Formula, Symmetry, System, Functional, Remark, Result, observed
(10-10)-oriented Mg3Y3Pd2Au surface, #189, film thickness 19.3 Å, r2SCAN meta-GGA, -, mean distance to the nearest neighbour 2.837 Å; distance between the film's outermost nuclei 17.95 Å; shortest distance between two atoms 2.704 Å, -
B-V2O5, -, "Rh_V center, 25% Rh doping", r2SCAN meta-GGA, doubtful, lattice constant c 5.225 Å, -
(10-10)-oriented TaMnGe surface, #189, film thickness 5.6 Å, MACE-MPA-0 (machine-learned potential), -, surface energy 2.09 J/m2, -
(1 0 0)-oriented AgCuTeO surface, #129, film thickness 7.5 Å, GGA-PBEsol, doubtful: this method may have relaxed the cell to another structure than the given one, density of states within about 0.2 eV of the Fermi level 0.567 states/eV per atom, -
Cd6S4SeTe, #156, "neutral v_Cd center (site 4 of 6), vs. pure elements, 36 atoms/cell", r2SCAN meta-GGA, -, formation energy 3.60 eV, -
CSi7, #115, -, r2SCAN meta-GGA, -, lattice constant a 3.649 Å; lattice constant c 10.43 Å, -
InPO4, #141, "Cd_In center, sublattice concentration 1/6", r2SCAN meta-GGA, -, calculated widest gap near the Fermi level 3.753 eV; calculated gap between filled and empty levels 0.000 eV, "undoped InPO4 (orthorhombic, Cmcm): band gap 4.5 eV"
BaCoAuP, P4/nmm, "(100) surface, 7.6 Å film", GGA-PBEsol, -, mean distance to the nearest neighbour 2.539 Å; distance between the film's outermost nuclei 6.239 Å; shortest distance between two atoms 2.120 Å, -
Ti3Cr3CN5, #156, "neutral v_Cr center (site 1 of 3), calculated in a cell of 48 atoms", r²SCAN+rVV10, not the ground state, density of states within about 0.4 eV of the Fermi level 0.370 states/eV per atom; spin polarisation near the Fermi level 40.53 %; net spin moment of the cell 28.21 μB; largest spin moment on one atom 2.554 μB, -
SnSb2Te4, #166, -, B3LYP, -, calculated widest gap near the Fermi level 0.948 eV; calculated gap between filled and empty levels 0.948 eV, -
Ta2Nb2RuCo7, #12, "Au_Co center (site 3 of 4), sublattice concentration 1/21", r2SCAN meta-GGA, -, substitution energy 0.79 eV, -
(0 1 0)-oriented Ga5Ge surface, #65, film thickness 17.9 Å, HSE06 hybrid DFT, -, work function 4.32 eV, -
Zr2Ti4NbN7, R-3m, -, r2SCAN meta-GGA, -, density of states within about 0.4 eV of the Fermi level 0.394 states/eV per atom, -
Ca2PbSnO6, P21/c, "(010) surface, 11.6 Å film", AM05, -, electron affinity 4.96 eV, -
Hf4SSe3Te4, #6, "neutral Se_Te center (site 2 of 4), calculated in a cell of 24 atoms", r²SCAN+D3(BJ), -, mean outward shift of the defect site's first shell of neighbours -0.045 Å; largest shift of a host atom 0.060 Å, -
ZrTeS4, #12, "isolated sheet, 5L", MS-B86bl, doubtful, mean electron effective mass 0.24 m_e, -
Sc5Se4S, I4/m, "neutral S-on-Se antisite, 30-atom cell, from the pure elements", r2SCAN meta-GGA, -, formation energy -0.53 eV, -
Sc2In2GaN5, #71, "neutral v_N center (next to 4 In and 2 Sc), vs. pure elements, 30 atoms/cell", HSE06 hybrid DFT, doubtful: it includes the strain energy of another functional's geometry, formation energy 2.65 eV, -
Hf2TiNi4Si4, Immm, "neutral Si-on-Ni antisite, 33-atom cell", r²SCAN+rVV10, -, density of states within about 0.4 eV of the Fermi level 0.434 states/eV per atom, -
AgVO3, #1, "Hg_Ag center (site 2 of 4), sublattice concentration 1/8", GAM, doubtful: it includes the strain energy of another functional's geometry, substitution energy 1.00 eV, -
(0 0 1)-oriented Ba2VS4 surface, #139, film thickness 15.6 Å, MACE-MPA-0 (machine-learned potential), -, surface energy 0.28 J/m2, -
Mo5S7SeTe2, -, "I substituting for Te (site 2 of 2) in a sheet, 16.7% I", HISS, doubtful, ionization energy 5.30 eV, -
Fr2Ni3S4, #69, "neutral Fr_i center, vs. pure elements, 36 atoms/cell", r²SCAN+rVV10, -, formation energy 1.94 eV, -
ScIrGa2, #11, -, GGA-PBEsol, -, lowest optical phonon at the zone centre (negative if imaginary) 65.17 cm⁻¹, -